Calculated properties

## aluminum(110) [Fm-3m]/bismuth sulfide (100) [Pnma] interface
r2SCAN+rVV10 results
shortest interfacial contact distance: 2.37 angstrom
interface dipole: -0.00479 eV

## I-42d ZnCN2(110) on P4mm BaTiO3(110)
r2SCAN+rVV10 results
interface separation energy: 0.919 J m⁻²
shortest interfacial contact distance: 1.98 angstrom
interface dipole: 1.56 eV

## Cr(110) on ZrO2(001) (baddeleyite structure)
r2SCAN+rVV10 with HSE06 band edges results
φBn: 1.12 eV

## aluminum(100) [Fm-3m] deposited on lead selenide (100) [Fm-3m], lattice match 2
r2SCAN+rVV10 with HSE06 band edges results
remark: this method failed a lab check: a barrier's change between two metals on one substrate
φBp: 0.502 eV

## carbon(110) [Fd-3m] on aluminum nitride (11-20) [P63mc]
r2SCAN+rVV10 with HSE06 band edges results
VBO (C − AlN): 2.13 eV
CBO (C − AlN): 1.79 eV

## I41/amd Sn(110) on P6/mmm HfB2(10-11), fit 2
r2SCAN+rVV10 results
interface separation energy: 1.89 J m⁻²
shortest interfacial contact distance: 2.36 angstrom
V_CPD: 0.0956 eV

## film of palladium(111) on corundum-structured alumina(0001)
r2SCAN+rVV10 results
interface spacing: 2.17 angstrom

## Fm-3m Cu(111) on P-4m2 AlGaAs2(100) [zincblende (110)], fit 3
r2SCAN+rVV10 results
shortest interfacial contact distance: 2.35 angstrom
interface dipole: 0.267 eV

## InN2Zr3 (P63/mmc)
DFT (r2SCAN) results
average volume per atom: 15.6 Å³/atom

## Sr2ScO3 (Immm)
DFT (r2SCAN) results
remark: the crystal is unstable
energy released on reaction with solid magnesium: 1.43 eV per Mg atom

## Fm-3m BaF2(111) on R-3m Sb2Te3(0001)
r2SCAN+rVV10 results
interface separation energy: 0.235 J m⁻²
shortest interfacial contact distance: 3.85 angstrom
interface dipole: 0.0614 eV

## Zr2Ni(110) [I4/mcm]/aluminum tetraoxycarbide (110) [Cmc21] interface
r2SCAN+rVV10 results
shortest interfacial contact distance: 2.19 angstrom
interface dipole: -0.472 eV

## Fm-3m PbSe(100) on Fm-3m CaO(100)
r2SCAN+rVV10 results
interface separation energy: 0.511 J m⁻²
shortest interfacial contact distance: 2.40 angstrom
interface dipole: 0.826 eV

## aluminum phosphide (110) [F-43m] on molybdenum diselenide (0001) [P63/mmc]
r2SCAN+rVV10 with HSE06 band edges results
VBO (AlP − MoSe2): -1.09 eV
CBO (AlP − MoSe2): -0.230 eV

## single-layer WSSe (Se side down)/nickel(111)
r2SCAN+rVV10 with HSE06 band edges results
remark: this method failed a lab check: a barrier's change between two contacts, against spectra
φBn: 0.905 eV
φBp: 1.03 eV

## BaCu2O2 (I41/amd), (110) surface
DFT (r2SCAN) results
specific surface energy: 0.80 J m⁻²

## AsCd2Ge2P3 (C2)
hybrid DFT (HSE06) results
Nv*K* (electrons, HSE06): 0.9
me* (HSE06, lightest direction): 0.09 m0
maximum eigenvalue of the electron effective mass tensor at the HSE06 level: 0.11 m0
HSE06 minimum direct CB1–CB2 splitting near the CBM: 0.52 eV
assured electron Fermi-surface complexity factor Nv*K* at the HSE06 level: 0.9
assured conduction-band density of states effective mass at the HSE06 level: 0.09 m0

## R-3c Ga2O3(01-12) on C2/c BiVO4(010)
r2SCAN+rVV10 results
interface separation energy: 1.84 J m⁻²
shortest interfacial contact distance: 1.96 angstrom
interface dipole: -0.673 eV

## ZrSe2 on MoSe2
r2SCAN+rVV10 with HSE06 band edges results
remark: this method failed a lab check: barrier for holes
VBO (MoSe2 − ZrSe2): 0.334 eV

## sodium(111) [Im-3m] deposited on molybdenum diselenide (0001) [P63/mmc]
r2SCAN+rVV10 with HSE06 band edges results
remark: this method failed a lab check: a barrier's change between two metals on one substrate
φBn: 0.377 eV
φBp: 1.02 eV

## Fm-3m Rh(100) on Cmcm Gd3NbO7(010)
r2SCAN+rVV10 results
shortest interfacial contact distance: 2.02 angstrom
interface dipole: 0.423 eV

## silver gallium selenide (101) [I-42d] on barium stannate (110) [Pm-3m]
r2SCAN+rVV10 with HSE06 band edges results
VBO (AgGaSe2 − BaSnO3): 2.59 eV
CBO (AgGaSe2 − BaSnO3): 1.39 eV

## O3SrZr (Pnma)
r2SCAN+rVV10 results
interfacial adhesion work W_adh with Ag(111) at the r²SCAN+rVV10 level: 0.82 J m⁻²
excess energy per unit area of the interface with silver (111) at the r²SCAN+rVV10 level: 1.85 J m⁻²
ratio of work of adhesion to work of cohesion for the interface with Ag(111) (DFT, r2SCAN+rVV10): 0.35

## Ge2As2Te5(0001) [P-3m1] on barium trisulfide (100) [P-421m]
r2SCAN+rVV10 with HSE06 band edges results
VBO (Ge2As2Te5 − BaS3): 1.22 eV
CBO (Ge2As2Te5 − BaS3): -0.785 eV

## titanium aluminide (101) [P4/mmm]/SrMg2As2(0001) [P-3m1] interface
r2SCAN+rVV10 results
shortest interfacial contact distance: 2.61 angstrom
interface dipole: 1.66 eV

## lanthanum oxide (110) [Ia-3] on germanium(110) [Fd-3m]
r2SCAN+rVV10 with HSE06 band edges results
VBO (La2O3 − Ge): -3.05 eV
CBO (La2O3 − Ge): 1.19 eV

## Fd-3m SrPd2(111) on Pm-3m ZrIr3(111)
r2SCAN+rVV10 results
interface separation energy: 3.14 J m⁻²
shortest interfacial contact distance: 2.68 angstrom
V_CPD: -1.92 eV

## copper zinc silicon sulfide (010) [Pmn21]/lead fluoride (111) [Fm-3m] interface
r2SCAN+rVV10 results
interface separation energy: 0.470 J m⁻²
shortest interfacial contact distance: 2.04 angstrom
interface dipole: 0.0818 eV

## gold(I) bromide (001) [P42/ncm]/gallium oxide (100) [C2/m] interface
r2SCAN+rVV10 results
interface separation energy: 0.262 J m⁻²
shortest interfacial contact distance: 3.18 angstrom
interface dipole: -0.284 eV

## potassium hexachloroplatinate (111) [Fm-3m] on silicon(111) [Fd-3m]
r2SCAN+rVV10 with HSE06 band edges results
VBO (K2PtCl6 − Si): -1.46 eV
CBO (K2PtCl6 − Si): 0.345 eV

## PtIn2(110) [Fm-3m]/silver aluminum telluride (101) [I-42d] interface
r2SCAN+rVV10 results
shortest interfacial contact distance: 2.41 angstrom
interface dipole: -0.208 eV

## Ti2AlC(0001) [P63/mmc] deposited on MgSe2(100) [Pa-3]
r2SCAN+rVV10 with HSE06 band edges results
remark: this method failed a lab check: a barrier's change between two metals on one substrate
φBn: 0.762 eV
φBp: 1.90 eV